DFT (PBEsol) predicts that PbRuSe₄ in Cmmm, no. 65 has a DOS within ~0.4 eV of EF of 1.216 states/eV per atom and a maximum spin magnetic moment on a single atom of 0.002 μ_B.
DFT (PBE) gives MoSi2C3 in P3m1 (remark: doubtful: the average over energy may be far from the value at the Fermi level itself, and can even change the other way) a DOS within ~0.4 eV of EF of 0.367 states/eV per atom.
DFT (LDA) gives HfZr₂TaN₄ in P3m1, no. 156 ((0001)-plane biaxial strain: -1.5%) a DOS within ~0.4 eV of EF of 0.333 states/eV per atom.
DFT (PBE) gives ZrW4Ti3Si8 in Pm (-0.75% uniaxial strain along [100]) a DOS within ~0.4 eV of EF of 0.610 states/eV per atom, a maximum spin magnetic moment on a single atom of 0.000 μ_B, an energy relative to the unstrained structure of 0.390 meV/atom and a uniaxial tensile stress (negative in compression) of -1.281 GPa.
DFT (PBE) predicts that Ru₃IrO₈ in C2/m, no. 12 has a DOS within ~0.4 eV of EF of 0.564 states/eV per atom.
DFT (LDA) gives VMo4Si10 in I4/mmm (at 7.5 GPa) a DOS within ~0.4 eV of EF of 0.199 states/eV per atom.
DFT (PBEsol) predicts that InCuO in Aem2 has a DOS within ~0.4 eV of EF of 0.203 states/eV per atom.
PBE+D3(BJ) predicts that PtSSe in P1, no. 1 has a DOS within ~0.4 eV of EF of 0.189 states/eV per atom and an energy difference ΔE with respect to the P3m1 ordered configuration of 0.179 meV/atom.
AM05 predicts that Au4In5Ga3 in P-43m has a DOS within ~0.4 eV of EF of 0.330 states/eV per atom.
DFT (PBEsol) predicts that Zr3Si in P42/n has a DOS within ~0.4 eV of EF of 0.969 states/eV per atom.
vdW-DF-cx gives Nb2C in Pnma a DOS within ~0.4 eV of EF of 0.457 states/eV per atom.
DFT (LDA) gives HfZr₂Ti₃N₆ in P3m1, no. 156 ((11-20)-plane biaxial strain: +1%) a DOS within ~0.4 eV of EF of 0.389 states/eV per atom.
DFT (LDA) predicts that WMo2N3 in P-6m2 (-1% biaxial strain in the (11-20) plane) has a DOS within ~0.4 eV of EF of 0.457 states/eV per atom.
rev-vdW-DF2 gives Nb₄Se₃Te₅ in P3m1, no. 156 (remark: doubtful) a DOS within ~0.4 eV of EF of 0.794 states/eV per atom.
PBE+U gives CoZn4O5 in P3m1 a DOS within ~0.4 eV of EF of 0.320 states/eV per atom.
DFT (r2SCAN) predicts that MgTi2O4 in Fd-3m (-1.6% biaxial strain in the (001) plane) has a DOS within ~0.4 eV of EF of 0.569 states/eV per atom, an energy relative to the unstrained structure of 4.170 meV/atom and a ⟨σ∥⟩ (tension positive) of -3.697 GPa.
PBE+D3(BJ) gives Li₂TaNbN₂Cl₂ in P-6m2, no. 187 a DOS within ~0.4 eV of EF of 0.425 states/eV per atom.
DFT (PBE) gives MoCr₃O₈ in P2/m, no. 10 a DOS within ~0.4 eV of EF of 0.320 states/eV per atom, a spin polarization near the Fermi level of 66.19 % and a maximum spin magnetic moment on a single atom of 2.497 μ_B.
r²SCAN+rVV10 gives Pt₂CoIrSi₈ in R3m, no. 160 a DOS within ~0.4 eV of EF of 0.198 states/eV per atom.
DFT (PBE) predicts that Ta₂CrC₂ in R-3m, no. 166 (NSP calculation) has a DOS within ~0.4 eV of EF of 0.850 states/eV per atom.
DFT (PBEsol) gives Y₁₀Ge₃Si₃ in P-62m, no. 189 (uniaxial strain ε = -2.25% along [0001]) (remark: doubtful: the average over energy may be far from the value at the Fermi level itself, and can even change the other way) a DOS within ~0.4 eV of EF of 0.681 states/eV per atom.
MS2 predicts that TaSi5C6 in P3m1 has a DOS within ~0.4 eV of EF of 0.174 states/eV per atom.
r²SCAN+rVV10 gives Ti₂SSe₃ in P-3m1, no. 164 (ordering with P-3m1 symmetry, 12% of pairs unlike) a DOS within ~0.4 eV of EF of 0.251 states/eV per atom.
LAK gives CsCl-type MgAg a DOS within ~0.4 eV of EF of 0.280 states/eV per atom.